Calculated properties

| compound | symmetry | system | functional | remark | result |
|---|---|---|---|---|---|
| wurtzite cadmium(II) sulfide | - | Bi substituting for Cd | DD-RSH-CAM | a charge may not be stable | ZPL of the conduction-band-to-defect transition (initial charge state +2) 2.53 eV; lattice reorganization energy λ (e⁻ capture, initial q = +2) 0.38 eV; average phonon energy ⟨ħω⟩ for electron trapping at a defect of charge +2 36 meV; lower bound on the electron–phonon coupling strength (Huang–Rhys S) for electron capture at defect charge +2 10.4; classical barrier for nonradiative electron capture in the +2 charge state 3.04 eV; luminescence band maximum for radiative capture of an electron by the defect with charge +2 2.15 eV |
| hafnium zirconate | Cmmm, no. 65 | Li substituting for Zr, with the pure elements as reservoirs | rev-vdW-DF2 with HSE06 band edges | not checked against measurements | formation energy (E_F = E_g/2) 6.12 eV; equilibrium charge state for a mid-gap Fermi level -3 e |
| pristine TiN(100) after an uptake of 22.4 F atoms nm⁻² | - | recoil ejection of TiF from the surface, kick along the outward normal to the group TiF as a whole, which has 5 Ti-N bonds to the surface and whose Ti lies 1.77 Å below the highest atom, 0.71 nm² cell at 0 K | r²SCAN+rVV10 on r²SCAN geometries | not checked against measurements | energy to remove a neutral TiF fragment to infinity without any relaxation 10.25 eV |
| single manganese adatom at a close-packed step of Pt(100) | - | - | r²SCAN+rVV10 | - | ΔE(terrace → step foot) -0.280 eV |
| hydroxylated (-111) face of monoclinic-phase HfO2 bearing 2.3 terminal and 2.3 bridging OH groups per square nanometer | - | S atom (bonded to O and Hf of the surface) of adsorbed atomic S, coverage 0.76 per nm² | r²SCAN ΔSCF on r²SCAN+rVV10 geometries | not checked against measurements; a bond of the surface opens | S 2p3/2 binding energy shift relative to S bonded to 2 H in gas-phase H2S -2.70 eV; initial-state contribution to the S 2p3/2 core-level shift relative to S bonded to 2 H in gas-phase H2S -0.04 eV; screening term in ΔE_B(S 2p3/2) relative to S bound to 2 H in H2S(g) -2.66 eV |
| CH2N on Si/Ti-terminated Ti5Si3(0001) | - | - | optB88-vdW//rev-vdW-DF2 | the same calculation in rev-vdW-DF2 missed its lab check; the program warned about an electronic state | ΔE_f (vs. CH4(g), NH3(g), H2(g)) -0.69 eV |
| adsorbate-free Rh(111) | - | Co atom (bonded to N and 3 C) of intact adsorbed Co(CO)3(NO), coverage 1.01 per nm² | r²SCAN ΔSCF on r²SCAN+rVV10 geometries | its lab check passed, but had no case like this; its calibration, in a metal, may not carry over; at best metastable, as a reacted form is lower; less sure for a transition metal in a compound | binding energy of the Co 2p3/2 photoemission line (zero at the Fermi level, calibrated using one measured line) 779.08 eV |
| amorphous indium zinc oxide with an atomic In:Zn ratio of 1:3 | - | O atom (bonded to 1 In and 3 Zn at 1.96 to 2.14 Å), defect-free, quenched sample 7 | HSE06 on r²SCAN geometries | such values missed their lab check; a learned potential made the glass | ¹⁷O C_Q 1.89 MHz |
| beta-carborundum | - | Zn substituting for Si, net spin 1 μB at charge -1 and 0 μB at charge -2 | HISS | this method missed its lab check | transition level ε(2-/-) measured from the VBM 1.61 eV; transition level ε(2-/-) measured down from the CBM 1.14 eV |
| rutile titanium(IV) oxide | P42/mnm, no. 136 | Rh substituting for Ti, charge 0, spin 1/2, about C2h symmetry, nucleus: O with 2 Ti at 1.93 to 1.98 Å and 1 Rh at 1.98 Å, 1.98 Å from the atom with the most spin, mean of 2 alike | r²SCAN on HSE06 geometries | in a test radical the isotropic part was over 25% off the all-electron value | a_iso(¹⁷O) -6.87 MHz; uniaxial hyperfine constant b of the oxygen-17 nucleus (A∥ = a + 2b) -9.33 MHz |
| gas-phase oxidative addition of SiH2Cl2 at Rh(C2H4)2(acac) to form Rh(SiH2Cl)(C2H4)2(acac)Cl | - | acac: acetylacetonate | ωB97M-V//ωB97X-D3(BJ) | this method missed its lab check on activation energies; part of the path wasn't followed, so the barrier may be higher | enthalpy of activation at 298 K (singlet pathway, from separated reactants) 66.7 kJ/mol |
| reaction Ru(C6H6)(chd)(g) + 3 [AlH(CH3)2]2(g) → RuAl6(s) + 2 C6H6(g) + H2(g) + 6 CH3(g) + 6 CH4(g) | - | chd: 1,3-cyclohexadiene | ωB97M-V with measured sublimation enthalpies and rev-vdW-DF2's formation energy of the solid | this method missed its lab check | ΔH_rxn(298 K) 5.61 eV |
| tetragonal Al2SbAs | P-4m2, no. 115 | H substituting for As, an ordered alloy, with the pure elements as reservoirs | r²SCAN+rVV10 with HSE06 band edges | not checked against measurements | formation energy (E_F = E_g/2) 3.39 eV; equilibrium charge state for a mid-gap Fermi level 0.00 e |
| 1T-PtSe2 monolayer, free-standing, with one top-side Se point vacancy and one Sr atom | - | where it lands from below | r²SCAN+rVV10 | - | Bader effective charge of Sr, positive for electron loss 1.51 e; Hirshfeld atomic spin moment, Sr 0.00 μ_B; total magnetic moment 0.0 μ_B; r_min(Sr–Se) 2.87 angstrom; r_min(Sr–Pt) 3.05 angstrom |
| regular O atom near the interface of amorphous SiO2 on β-Ga2O3(-201) | - | 5.7 Å into the amorphous SiO2 from interface 1, total charge +1, reaction: O-H → H on another O, sought towards the channel's middle | HISS + transition-state theory with a kT/h prefactor | one path at one site in one model; not checked against measurements | base-10 logarithm of the zero-point-corrected forward rate in s⁻¹ at 125 °C -1.8; base-10 logarithm of the zero-point-corrected forward rate in s⁻¹ at 400 °C 4.4; base-10 logarithm of the reverse rate constant (s⁻¹) including zero-point energy at 125 °C 0.6; base-10 logarithm of the reverse rate constant (s⁻¹) including zero-point energy at 400 °C 5.8 |
| adsorbate-free Cu(111) | - | Si atom (bonded to 2 H and 2 N, and to 2 Cu of the surface) of intact adsorbed SiH2(NEt2)2, coverage 0.67 per nm² | RPBE ΔSCF on r²SCAN+rVV10 geometries | not checked against measurements | core-level Si 2p3/2 binding-energy shift (relative to Si bonded to 2 H and 2 N in gaseous SiH2(NEt2)2, after adding the adsorbate-free surface's work function) -0.68 eV |
| beta-Si3N4 | P63/m | Ge on Si's site next to Ti on Si's site, charge 0, atom: N with 1 Si at 1.71 Å, 1 Ge at 1.82 Å and 1 Ti at 1.87 Å, 1.8 Å from the defect | PBEsol ΔSCF on r²SCAN geometries | such values missed their lab check | nitrogen 1s core-electron binding energy minus its value at the same site in the defect-free lattice -0.38 eV; ΔE_B(N 1s) relative to the perfect-crystal N site average -0.29 eV |
| monoclinic tungstic oxide | P21/c, no. 14 | Pd substituting for W | r²SCAN with HSE06 band edges | a further charge may be stable | minimum stable charge q_min -3 e |
| gaseous SiHEt2 | - | name: diethylhydridosilicon | binary-encounter-Bethe (BEB) theory on G0W0 levels//ωB97X-D3(BJ) | not checked against measurements | 8 eV total electron ionisation (EI) cross-section 0.0364 Å²; 10 eV total electron ionisation (EI) cross-section 0.387 Å²; 12 eV total electron ionisation (EI) cross-section 0.962 Å²; 15 eV total electron ionisation (EI) cross-section 2.71 Å²; 20 eV total electron ionisation (EI) cross-section 6.61 Å²; 30 eV total electron ionisation (EI) cross-section 12.0 Å² |
| reaction Al(CH3CH(CH2)CH3)2(Me-amd)* → Al(CH3CH(CH2)CH3)(Me-amd)* + CH3CH(CH2)CH3* on Al/Cu-terminated η2-CuAl(001) (axes b < c < a) | - | Me-amd: N,N'-dimethylacetamidinate | harmonic transition-state theory on RPBE//rev-vdW-DF2 | - | log10 k_b (s⁻¹ per site, unit coverages) at 300 °C 0.7; base-10 logarithm of the reactive sticking coefficient at 300 °C -13.4 |
| V_N + 2H defect close to the Al2O3/Al0.25Ga0.75N(0001) interface | - | 1.5 Å into the Al0.25Ga0.75N from interface 1, the Ga face, (0001), of Al0.25Ga0.75N against Al2O3 | HISS | one site in one model; not checked against measurements | E_bind(2 H) referenced to free atoms, positive for binding, q = 0 for both initial and final states 4.49 eV; E_bind(2 H) referenced to free atoms, positive for binding, q = -1 for both initial and final states 5.14 eV; E_bind(2 H) referenced to free atoms, positive for binding, q = -2 for both initial and final states 4.81 eV; E_bind(2 H) referenced to free atoms, positive for binding, q = -3 for both initial and final states 4.53 eV; binding energy relative to 2 free H atoms (positive if bound), Fermi level at the CBM of Al0.25Ga0.75N 5.14 eV |
| amorphous indium gallium oxide with an atomic In:Ga ratio of 2:1 | - | Ga atom (bonded to 4 O; 3.39 Å from the defect) at an O vacancy (charge +2; the missing O was bonded to 2 In and 2 Ga; nearest metals In at 1.8 Å, Ga at 2.1 Å, In at 2.2 Å, Ga at 2.6 Å and Ga at 3.4 Å) | r2SCAN meta-GGA | not checked against measurements; a learned potential made the glass; includes a lasting rearrangement of the glass; without the cell's charged background, about 0.2 eV higher per unit of positive charge; with the core hole its sign may differ | initial-state Ga 1s core-level shift (CLS) from the mean Ga binding energy in the defect-free film 0.38 eV; ΔE_B(Ga 1s, initial state) with respect to the same site in the defect-free cell 0.28 eV |
| amorphous In-Ga-Zn oxide (In:Ga:Zn = 1:1:4) | - | O atom (bonded to 1 In and 3 Zn; 2.95 Å from the defect) at an O vacancy holding one H (charge -1; as H on metal; the missing O was bonded to 1 In and 3 Zn; nearest metals Zn at 1.7 Å, Zn at 1.9 Å, Zn at 2.0 Å, In at 2.4 Å and Zn at 3.6 Å) | r2SCAN meta-GGA | such values missed their lab check; a learned potential made the glass; it may ionize in a larger cell; metals trap two of the electrons, and in HSE06 such forms are almost never as stable as charge +1; includes a lasting rearrangement of the glass; the sign means little, as η is near 1 | ¹⁷O C_Q 1.65 MHz; EFG tensor asymmetry 0.93 |
| cubic Al3GaP4 | P-43m, no. 215 | Sb substituting for Ga, an ordered alloy | r²SCAN with HSE06 band edges | - | transition level ε(+/2+) measured from the VBM 1.09 eV; transition level ε(+/2+) measured down from the CBM 1.22 eV; transition level ε(0/+) measured from the VBM 1.56 eV; transition level ε(0/+) measured down from the CBM 0.74 eV |